iridium niobium germanide Ir$_2$NbGe$_2$ in I4/mmm, on the lattice of Co2NbGe2 | vdW-DF2 | density of states within about 0.2 eV of the Fermi level 0.531 states/eV per atom
Nb2Ti2BiSb in I4mm, on the lattice of Zr2Ti2BiSb | HSE06 | density of states within about 0.2 eV of the Fermi level 0.613 states/eV per atom | elastic constant C11 123.4 GPa | elastic constant C12 66.32 GPa | elastic constant C13 107.6 GPa | elastic constant C33 68.41 GPa | elastic constant C44 -479.6 GPa
magnesium tantalum selenide Mg$_2$TaSe$_3$ in P$\bar{3}$m1 | sX-LDA | density of states within about 0.2 eV of the Fermi level 0.331 states/eV per atom
manganese chromium boride Mn$_2$CrB$_6$ in P6/mmm | r2SCAN+SOC | density of states within about 0.2 eV of the Fermi level 0.317 states/eV per atom | largest spin moment on one atom 2.253 μB | largest orbital moment on one atom, in size 0.008 μB
intermetallic Zr$_5$Ir$_4$Co in P4/mmm | r2SCAN+SOC | density of states within about 0.2 eV of the Fermi level 0.722 states/eV per atom | largest spin moment on one atom 1.464 μB | largest orbital moment on one atom, in size 0.054 μB
calcium carbide Ca$_3$C in Cmme | HSE06 | density of states within about 0.2 eV of the Fermi level 0.594 states/eV per atom
intermetallic Cu$_3$Ag in I4/mmm | HISS | density of states within about 0.2 eV of the Fermi level 0.203 states/eV per atom | mean Fermi velocity 15.13 10⁵ m/s
Co3NiAl2 in Cm, +1.6% biaxial strain in the (100) plane | optB88-vdW | density of states within about 0.2 eV of the Fermi level 1.156 states/eV per atom | spin polarisation near the Fermi level -45.03 % | largest spin moment on one atom 1.135 μB
intermetallic Ni$_3$In$_2$ in Fddd | AM05 | density of states within about 0.2 eV of the Fermi level 0.680 states/eV per atom
intermetallic U$_2$Ta in P6/mmm | MS1 | density of states within about 0.2 eV of the Fermi level 1.409 states/eV per atom | mean Fermi velocity 2.257 10⁵ m/s
intermetallic HfIr$_8$ in I4/mmm | LDA | density of states within about 0.2 eV of the Fermi level 1.100 states/eV per atom
Ca3MgZn3 in Imm2 | PBEsol | density of states within about 0.2 eV of the Fermi level 0.719 states/eV per atom
ZrTaSTe3 in P3m1, +3% biaxial strain in the (0001) plane | rVV10 | density of states within about 0.2 eV of the Fermi level 0.716 states/eV per atom | energy relative to the unstrained cell 13.47 meV/atom | mean in-plane stress, positive in tension 2.625 GPa
intermetallic AgNiSn in F$\bar{4}$3m | PBEsol+SOC | density of states within about 0.2 eV of the Fermi level 0.536 states/eV per atom | mean Fermi velocity 8.051 10⁵ m/s
intermetallic Pt$_7$AuSn in Imm2 | r²SCAN | density of states within about 0.2 eV of the Fermi level 0.864 states/eV per atom
YSi2 in P6/mmm | LDA+SOC | density of states within about 0.2 eV of the Fermi level 0.583 states/eV per atom | mean Fermi velocity 6.996 10⁵ m/s
strontium barium yttrium telluride SrBa$_2$YTe$_4$ in P2/m, on the lattice of SrCa2YTe4 | HSE06 | density of states within about 0.2 eV of the Fermi level 0.237 states/eV per atom | shear modulus (Hill average) 29.25 GPa | Young's modulus (Hill average) 77.02 GPa | Poisson's ratio (Hill average) 0.317 | longitudinal speed of sound in a polycrystal 4.200 km/s | transverse speed of sound in a polycrystal 2.176 km/s
intermetallic Hf$_5$MnRh$_4$ in P4/mmm | HSE03 (remark: doubtful) | density of states within about 0.2 eV of the Fermi level 0.508 states/eV per atom
Ti$_4$InGeN$_2$ in P$\bar{6}$m2 | PBEsol | density of states within about 0.2 eV of the Fermi level 0.535 states/eV per atom
gold bismuth telluride Au$_3$BiTe$_4$ in C2/m | r²SCAN | density of states within about 0.2 eV of the Fermi level 0.310 states/eV per atom
strontium platinum germanide SrPtGe$_3$ in I4mm, -4.5% biaxial strain in the (001) plane | r²SCAN | density of states within about 0.2 eV of the Fermi level 0.243 states/eV per atom | energy relative to the unstrained cell 36.09 meV/atom | mean in-plane stress, positive in tension -6.762 GPa
Co2S in Cmcm | vdW-DF | density of states within about 0.2 eV of the Fermi level 0.953 states/eV per atom
nickeline (NiAs) in P63/mmc, +2.25% biaxial strain in the (0001) plane, other dimensions held | PBEsol | density of states within about 0.2 eV of the Fermi level 0.640 states/eV per atom | mean Fermi velocity 5.118 10⁵ m/s | energy relative to the unstrained cell 13.93 meV/atom | mean in-plane stress, positive in tension 6.817 GPa
intermetallic YPd$_2$Zn$_3$ in P6/mmm, on the lattice of YPd2Al3 | HSE06 | density of states within about 0.2 eV of the Fermi level 0.468 states/eV per atom